Calculated properties

* VS2, two-dimensional crystal, biaxially strained in plane by +2%: HSE E_vac − E_CBM 6.1 eV
* ordered In0.5Ga0.5S0.5Se0.5, two-dimensional crystal: GGA-PBE (remark: doubtful) E_vac − E_CBM 4.7 eV
* WSSe, two-dimensional crystal: HSEsol (remark: doubtful) E_vac − E_CBM 3.1 eV
* Hf3S5Te, two-dimensional crystal, biaxially strained in plane by +3%: GGA-PBEsol E_vac − E_CBM 4.9 eV
* TiBr2, two-dimensional crystal, +2.4% uniaxial strain along the shortest lattice vector: HSE E_vac − E_CBM 4.2 eV
* Sb2OS2, two-dimensional crystal, in-plane uniaxial ε = +4.8%, ⊥ shortest lattice translation, other dimensions kept constant: DFT-LDA E_vac − E_CBM 3.7 eV
* Bi2Sb2Te3Se3, sheet, +1.6% biaxial strain in its plane: GGA-PBE E_vac − E_CBM 5.0 eV
* Bi2InSbSe6, sheet: r²SCAN (remark: doubtful) E_vac − E_CBM 4.7 eV
* BiSbI6, sheet, -1% uniaxial strain along a shortest lattice vector: r²SCAN E_vac − E_CBM 4.0 eV
* SbI3, two-dimensional crystal, biaxially strained in plane by +1.6%: GGA-PBEsol E_vac − E_CBM 4.0 eV
* ordered Ge0.5Sn0.5Se2, two-dimensional crystal: r²SCAN E_vac − E_CBM 5.6 eV
* GaSe, two-dimensional crystal: r2SCAN+D3(BJ)-ATM E_vac − E_CBM 3.5 eV
* ReTaS4, two-dimensional crystal: GGA-PBE E_vac − E_CBM 4.3 eV
* ZrPtS2Se2, sheet, +1.5% uniaxial strain along a shortest lattice vector: HSE06@PBE (remark: doubtful) E_vac − E_CBM 5.0 eV
* SnSSe, two-dimensional crystal, at the lattice parameters of PtSSe: GGA-PBE (remark: doubtful) E_vac − E_CBM 5.3 eV
* BiSbTe3, two-dimensional crystal: HSE06@PBE (remark: doubtful) E_vac − E_CBM 4.1 eV
* Ga4Te2SeS, sheet, -1.2% biaxial strain in its plane: DFT-LDA (remark: doubtful) E_vac − E_CBM 4.1 eV
* Sn2NBr, sheet: WC E_vac − E_CBM 4.9 eV
* WTe2, two-dimensional crystal: GGA-PBE E_vac − E_CBM 3.6 eV
* FeLiI4, two-dimensional crystal: AM05 E_vac − E_CBM 5.4 eV
* ordered ZrSSe0.5Te0.5, two-dimensional crystal: GGA-PBE E_vac − E_CBM 5.0 eV
* GeSSe, two-dimensional crystal: r²SCAN (remark: doubtful) E_vac − E_CBM 5.9 eV
* SnSb2Te4, two-dimensional crystal, biaxially strained in plane by +0.8%: GGA-PBE E_vac − E_CBM 4.4 eV
* SnSe2, sheet, on the lattice of SnS2: GGA-PBE E_vac − E_CBM 5.1 eV
* MgCdCl4, sheet, +1.5% biaxial strain in its plane: HSE06@PBE E_vac − E_CBM 3.2 eV
* ordered W0.5Mo0.5Te2, two-dimensional crystal: GGA-PBEsol E_vac − E_CBM 3.7 eV
* GeBi2Se2Te2, sheet: GGA-PBE (remark: doubtful) E_vac − E_CBM 5.5 eV
* ordered SnS0.5Se0.5, two-dimensional crystal: PBE0@PBE E_vac − E_CBM 2.8 eV
* BeSiCSe, two-dimensional crystal, at the lattice parameters of BeSiCTe: HSE (remark: doubtful) E_vac − E_CBM 4.2 eV
* GaSbSe2Te, two-dimensional crystal: GGA-PBEsol (remark: doubtful) E_vac − E_CBM 4.9 eV
* ZrS2, two-dimensional crystal: r²SCAN E_vac − E_CBM 5.2 eV
* ordered WS0.5Se1.5, two-dimensional crystal: GGA-PBE (remark: doubtful) E_vac − E_CBM 3.8 eV